Computed values

- Cu₂Zn₃O₄ (copper zinc oxide) (space group #121): r2SCAN net magnetization 0.00 μB/atom
- Sr-Sn compound SrSn₄ (space group #166): r2SCAN net magnetization 0.00 μB/atom
- aluminum orthophosphate (space group #4): r2SCAN net magnetization 0.00 μB/atom
- potassium monoxide (space group #136): r2SCAN net magnetization 0.00 μB/atom
- CaScCF (space group P4/nmm): r2SCAN net magnetization 0.00 μB/atom
- K3SrF5 (space group P-6m2): r2SCAN net magnetization 0.00 μB/atom
- Ba₂CeZrO₆ (barium cerium zirconium oxide) (space group #148): r2SCAN net magnetization 0.00 μB/atom
- Li₇O₂ (lithium oxide) (space group #59): r2SCAN net magnetization 0.00 μB/atom